Calculated properties

ScAl (Pm-3m), free-standing 2.39 nm thick (110) film, 10 atomic layers, 300 K, current along [1-10]; r2SCAN (remark: not checked against measurements); ballistic conductance per width 11.5 G₀/nm; ballistic conductance per cross-sectional area 0.374 ×10¹⁵ S/m²; ratio to the bulk's ballistic conductance per area 0.966; ratio to the bulk's conductivity (at the same constant relaxation time) 0.787